DFT results

| Crystal | Symmetry | System | Theory | Remark | Result |
|---|---|---|---|---|---|
| MgBe2Se3 | Cc | - | DFT (PBEsol) | - | formation energy -0.90 eV per atom |
| TiVBr6 | P-31m | - | rVV10 | - | shear modulus (Hill average) 8.80 GPa; Young's modulus (Hill average) 22.65 GPa; elastic constant C11 28.83 GPa; elastic constant C12 8.47 GPa; elastic constant C13 6.13 GPa; elastic constant C33 70.24 GPa |
| Ti3C | Immm | - | HISS | - | density of states within about 0.2 eV of the Fermi level 0.581 states/eV per atom; mean Fermi velocity 3.737 10⁵ m/s |
| Ni₃Zn | Pm3̄m, No. 221 | cell parameters taken from Ni₃Al | HSE06 hybrid DFT | without LO-TO splitting | highest zone-center phonon 286 cm⁻¹ |
| CdZn3SeTe3 | R3m | - | Stillinger-Weber (force field) | - | volume 28.2 Å³ per atom |
| PbHgSeTe | P3m1, No. 156 | - | PET-OMat-S (machine-learned potential) | - | formation energy -0.23 eV per atom |
| ZrPd₂Au | I4/mmm, No. 139 | 5 GPa | r2SCAN meta-GGA | - | density of states within about 0.2 eV of the Fermi level 0.313 states/eV per atom; mean Fermi velocity 6.154 10⁵ m/s |
| Cu₂FeI₄ | I4̄2m, No. 121 | - | HISS | - | largest spin moment on one atom 3.700 μB |